Calculations on aqueous Si(SiH3)F2-SiH3 (before any attack on the bond shown by the dash) with ωB97M-V/SMD//B3LYP-D4 yield a Wiberg bond order (WBO) of the silicon–silicon bond to the leaving group of 0.94, an intrinsic atomic orbital partial charge on the central silicon atom of 1.17 e, an IAO partial charge of the leaving silicon atom of 0.35 e, a HOMO eigenvalue of -9.652 eV and a LUMO level (possibly a diffuse orbital) of 0.825 eV.
Calculations on a Br atom (bonded to Hf; one of 4 alike) of intact adsorbed HfBr4 on CH3-terminated amorphous SiO2 (4.1 Si-CH3 nm⁻²) (coverage 0.69 per nm²) with HSE06 ΔSCF on r²SCAN+rVV10 geometries (remark: not checked against measurements; one small patch, and a learned potential made the glass) yield a Br 3d5/2 BE shift (reference: Br attached to Hf in HfBr4 vapor) of -2.77 eV.
Calculations on the ligand transfer O* + MoF6 → O-MoF5* + F*, which hands F to a top Mo atom (originally bonded to 6 O) on bare (010) face of alpha-phase MoO3 (1.29 nm² cell) with r²SCAN+rVV10 (remark: not checked against measurements; the slab may be too thin) yield a reactant adsorption energy before reaction (negative means binding) of -0.40 eV and a reaction energy with the separated reactants as the zero of energy of 0.22 eV.
Calculations on the reaction O-H* + Hf(NMe2)4 → O-Hf(NMe2)3* + HNMe2 (Hf(NMe2)4 = tetrakis(dimethylamido)hafnium) at a full inhibitor layer of 3-hexyne (bound by hexyne + H* → C6H11*; 2.5 per nm²), less one molecule per cell, on amorphous HfO2 with 6.7 OH/nm² (1.19 nm² cell) with r²SCAN+rVV10 (remark: one patch of a glass that a learned potential made) yield a Bader partial charge on the reacting O atom in the transition-state structure of -1.38 e, a Bader partial charge on the reacting H atom in the transition-state structure of 0.58 e, a Bader partial charge on the reacting Hf atom in the transition-state structure of 2.46 e and a Bader partial charge on the reacting N atom in the transition-state structure of -1.25 e.
Calculations on AlMe2Cl on Cl-terminated Si(100)-(2×1) with one Cl per dimer atom (coverage 0.85 per nm², intact) with r²SCAN+rVV10 (remark: not checked against measurements; counts from the monomer, though the vapour can be largely dimers; at best metastable, as a reacted form is lower in r2SCAN+rVV10) yield an adsorption energy (negative if bound) of -0.40 eV.
Calculations on a freestanding (011)-oriented ZrO2 thin film 8 cation layers thick, cut from the ferroelectric orthorhombic Pca2_1 phase (polar axis c, with 1 × (F⁻ added on the positive face and O replaced by F on the negative face) per 38 Å² cell) with r²SCAN+rVV10 (remark: not checked against measurements) yield a ⟨M–F⟩ bond length of 2-coordinated F at the negative polar (P⁻) termination of 2.21 Å, a mean QTAIM charge of F coordinated by 2 cations at the negative-polarization surface of -0.79 e, a ⟨M–O⟩ bond length of 2-coordinated O at the negative polar (P⁻) termination of 2.03 Å, a mean QTAIM charge of O coordinated by 2 cations at the negative-polarization surface of -1.27 e, a ⟨M–O⟩ bond length of 3-coordinated O at the negative polar (P⁻) termination of 2.13 Å and a mean QTAIM charge of O coordinated by 3 cations at the negative-polarization surface of -1.32 e.
Calculations on the reaction PH3(g) + H* → PH2* + H2(g) (exchange with a surface group; the two bonds swap partners) at a surface Ge atom next to Si on H-covered Si(001)-2×1 (2.36 nm² cell) with HSE06-D3(BJ)//r²SCAN+rVV10 (remark: not checked against measurements) yield an E_a from the adsorbed state of 2.21 eV, an energy of the transition state above the separated reactants of 1.90 eV, a reverse barrier from the adsorbed products of 2.33 eV and an energetic span of the reaction path, desorption included (largest rise from any state to a later one) of 2.21 eV.
With r²SCAN+rVV10, we obtain for acetylacetone (enol) adsorbed on bare β-Mo2N(001) (coverage 0.69 per nm², intact) (remark: the surface is metastable, as it has a lower form) an E_def(surface) of 0.73 eV, an adsorbate contribution to the deformation energy of 2.83 eV, an adsorbate-slab interaction energy, excluding deformation energies of -6.56 eV and an E_c^nl contribution to E_ads of -0.71 eV.
With r²SCAN+rVV10, we obtain for the reaction Mg (adatom) + Al (top layer) → Mg (top layer) + Al (adatom) (an adatom's exchange into the top layer) on clean (11-20) face of AlN (1.07 nm² cell) a ZPVE correction to the activation barrier of -0.04 eV and a ΔE_ZPE of the reaction of -0.01 eV.
Calculations on Mo deposition on the Mo(110) surface by thermal ALD with MoH2Cp2/CH3CH2I/H2 cycles (doses: 10 Pa for 2 s then 100 Pa for 10 s then 100 Pa for 10 s, with 5 s purges) with a mean-field microkinetic model on optB88-vdW//rev-vdW-DF2 (worse than guessing on published processes) (remark: this model missed its lab check; the model has no sink for the precursor's carbon, so any that stays limits growth; no growth of Mo, with solid C favoured; that may be false, as this functional puts deposition too far uphill) yield a net GPC (Mo, 100 °C) of 0.00 atoms/nm², a net GPC (Mo, 300 °C) of 0.00 atoms/nm² and a net GPC (Mo, 400 °C) of 0.00 atoms/nm².
With ωB97X-D3(BJ), we obtain for the ligand redistribution IrCl(CO)3(g) + Zn(C2H5)2(g) → Ir(C2H5)(CO)3(g) + Zn(C2H5)Cl(g) a molar reaction entropy Δ_rS at T = 298 K and p = 1 bar of 4.6 J/(mol K) and a ΔZPE_rxn of 2.6 kJ/mol.
With rev-vdW-DF2, we obtain for the reaction Ru(EtCp)(dmpd)* → Ru(cyclo[C(CHCH3)CHCHCHCH])(dmpd)* + H* on Ru(0001) precovered with 1.3 (EtCp) per nm² (1.59 nm² cell, dmpd: 2,4-dimethylpentadienyl) (remark: this method missed its lab check on clean surfaces' barriers; any barrier to entering the layer is left out) an apparent activation energy relative to the gas-phase reactant of -0.74 eV.
With collision theory for hard spheres 5 Å across, we obtain for the gas-phase oxidative addition Rh(MeCp) + SiH2Cl2 → RhH(SiHCl2)(MeCp) (remark: not checked against measurements; no saddle was found, and the real rate may be far lower; needs a change of spin, so may be far slower; may be far slower at low pressure) an upper bound on log10(k_∞/cm³ molecule⁻¹ s⁻¹) on the singlet surface at 100 °C of -9.6, an upper bound on log10(k_∞/cm³ molecule⁻¹ s⁻¹) on the singlet surface at 200 °C of -9.5, an upper bound on log10(k_∞/cm³ molecule⁻¹ s⁻¹) on the singlet surface at 300 °C of -9.5 and an upper bound on log10(k_∞/cm³ molecule⁻¹ s⁻¹) on the singlet surface at 400 °C of -9.4.
Calculations on the reaction NbCl3⁺(g) → NbCl2(g) + Cl⁺(g) with ωB97M-V//ωB97X-D3(BJ) (remark: not checked against measurements) yield a 0 K dissociation energy of 9.20 eV.
With PW6B95-D3(BJ)//ωB97X-D3(BJ), we obtain for an intermediate in the gas-phase formation of NbHBr4 and AlH2Br from NbBr5 and AlH3 via ligand exchange (singlet, with both the old and the new bonds) (remark: not checked against measurements) a 298 K enthalpy referenced to the isolated reactants of -138.8 kJ/mol.
Calculations on the reaction PH3* → PH2* + H* on Si-terminated tetragonal MoSi2(112) with optB88-vdW//rev-vdW-DF2 (remark: the same calculation in rev-vdW-DF2 missed its lab check; the saddle has no imaginary mode on a rigid slab) yield an activation energy from the adsorbed reactant of 0.21 eV and an apparent activation energy relative to the gas-phase reactant of -0.38 eV.
Calculations on the reaction Ni(dmap)2* → Ni(CH3N(CH2)CH2CH(CH3)O)(dmap)* + H* on Ni-terminated δ-Ni2Si(100) (axes b < a < c) (dmap: 1-dimethylamino-2-propoxide) with rev-vdW-DF2 yield a C-H bond length in the transition state (breaking bond) of 1.58 Å, a rigid-slab imaginary frequency at the first-order saddle point, given as a positive number of 729 cm⁻¹, a net Bader charge of the adsorbate at the transition state of -0.20 e and a ΔZPE‡ (forward) of -0.17 eV.
Calculations on the reaction TaNF* → TaN* + F* on N-terminated ε-TaN(10-11) with RPBE//rev-vdW-DF2 (remark: this method puts whole depositions too far uphill) yield an energy change of the surface reaction, each species adsorbed on its own of 0.31 eV.
Calculations on CCCHO/Rh(211) with optB88-vdW//rev-vdW-DF2 (remark: the same calculation in rev-vdW-DF2 missed its lab check) yield an E_form (ref. CH4(g), H2O(g), H2(g)) of 3.70 eV.
With rev-vdW-DF2//r²SCAN+rVV10, we obtain for the etch reaction SnF4(s) + H2(g) → SnHF3(g) + HF(g) of bulk solid phase of SnF4 in I4/mmm (remark: only r2SCAN+rVV10 has a lab check's verdict) an energy of the overall reaction per atom removed of 1.54 eV.
Calculations on Ru(EtCp)2 adsorbed on bare monoclinic WO3(001) (coverage 0.92 per nm², intact) with rev-vdW-DF2//r²SCAN+rVV10 (remark: not checked against measurements; the gap nearly closes, so it's sensitive to the cell and method) yield an adsorption energy (negative if bound) of -1.17 eV.
Calculations on P-site Se at the (111) ISF in InP in F-43m, No. 216 (charge +1) with r²SCAN (VASP) yield a selenium Bader net charge at the nearest site to the fault plane of -0.8 e, a distance from Se on the site closest to the fault plane to its nearest In neighbor of 2.742 Å, an off-center displacement of Se at the site closest to the fault plane of 0.01 Å, a Bader charge of Se far from the fault of -0.8 e, a smallest selenium–indium separation well away from the fault of 2.741 Å and an off-site shift Δr(Se) at a site remote from the fault of 0.00 Å.
Calculations on an Sb atom inserted into amorphous Si3N4 (charge +2, mean over cells' lowest sites) with r2SCAN (remark: a learned potential made the glass; the guest binds to a flaw of the glass in some cells) yield a q_Bader(Sb) of 1.17 e and a spin moment of the whole cell (N↑ − N↓) of 1 μ_B.
With r²SCAN+rVV10, we obtain for the band of the rock of CH3 bonded to C (mixed with the rock of CH3 bonded to N; C-C stretch of CH3 bonded to C; the highest in wavenumber of 3 such; 2 modes per cell) at the reacting site after the step N-H* + Hf(NEtMe)4 → N-Hf(NEtMe)3* + HNEtMe on β-Si3N4(0001) with 6.0 NH2/nm² and 6.0 NH/nm² (1.5 nm² cell) (remark: such values missed their lab check in r2SCAN+rVV10; the product may have lower forms) a lowest harmonic normal-mode frequency within the band of 1061 cm⁻¹ and an ω_harm (highest mode of the band) of 1084 cm⁻¹.
With HSE06 + Boltzmann transport with a constant mean free path, we obtain for La3Sn5 in Cmcm, No. 63 (r2SCAN structure, axes b < a < c) (remark: the same calculation in r2SCAN missed its lab check) an apparent carrier concentration from the magnitude of the mean Hall coefficient at 295 K of 0.838 ×10²² cm⁻³ and a Hall mobility μ_H at 295 K per nanometer of mean free path of 2.68 cm²/(V s).
With rev-vdW-DF2, we obtain for the loss of one O atom from adsorbed OSiO to the Ni/Si-terminated NiSi(111) surface, leaving SiO* and O* (remark: the barrier may be too low, as DFT didn't follow the whole path) an O-Si bond length in the transition state (breaking bond) of 2.54 Å, a rigid-slab imaginary frequency at the first-order saddle point, given as a positive number of 48 cm⁻¹, a net Bader charge of the adsorbate at the transition state of -2.07 e and a ΔZPE‡ (forward) of -0.02 eV.
With r²SCAN+rVV10, we obtain for an adatom of Li on free-standing monolayer 1T-PtSe2 (remark: not checked against measurements) an E_form (neutral, bcc Li reference) of -0.52 eV.
With PBEsol on r²SCAN geometries, we obtain for palladium in place of an tungsten atom in amorphous W2N (mean over sites) (remark: not checked against measurements; a learned potential made the glass; some hops end in hardly any well; sites were chosen for an easy hop of the host's atom) a migration barrier into a neighboring W vacancy of 0.98 eV and a Q − Q_self for the vacancy hop, with W as the self-diffusing atom (barrier difference less binding) of -0.60 eV.
Calculations on an O atom (bonded to 4 Zn; 2.84 Å from the defect) at an O vacancy holding one H (charge +1; as H on metal; the missing O was bonded to 1 In and 3 Zn; nearest metals Zn at 1.9 Å, Zn at 2.0 Å, Zn at 2.1 Å, Zn at 2.7 Å and In at 3.0 Å) in amorphous In-Zn-O with In:Zn = 1:1 with HSE06 on r²SCAN geometries (remark: such values missed their lab check; a learned potential made the glass; includes a lasting rearrangement of the glass) yield a ¹⁷O NMR quadrupolar coupling parameter C_Q of -2.11 MHz.
With HSE06 on r²SCAN geometries, we obtain for a Zn atom (bonded to 4 O; 3.92 Å from the defect) at interstitial H (charge -1; as H on metal; nearest metals Zn at 1.5 Å, Ga at 2.1 Å, In at 3.3 Å, Zn at 3.4 Å and Ga at 3.5 Å) in amorphous In-Ga-Zn oxide (In:Ga:Zn = 1:2:1) (remark: such values missed their lab check; a learned potential made the glass; usually not the lowest form at this charge; includes a lasting rearrangement of the glass) an electric quadrupole interaction constant C_Q(⁶⁷Zn) of 16.9 MHz.
With HISS, we obtain for Au_Ge in Ge (net spin 0 μB at charge -1 and 1 μB at charge -2) (remark: the spin is unsure; such barriers missed their lab check, and real ones can be far lower) a ΔE_b for electron capture, q = -1 (classical, from potential energy curves along the configuration coordinate) of 0.12 eV, an electron capture barrier from Marcus theory (initial charge state -1) of 0.10 eV and a Marcus activation energy for hole capture by the defect in charge state -2 of 1.06 eV.
With HSE06, we obtain for an adatom of S on free-standing monolayer GaS (remark: the defect holds the carrier little better than the perfect sheet does; the same atoms are lower as another defect; a charge is only barely stable; such values missed their lab check) a (-2/-1) charge transition level above the VBM of 3.77 eV, a (-2/-1) charge transition level below the CBM of -0.53 eV and a (-1/-2) charge transition level relative to the vacuum level of -3.01 eV.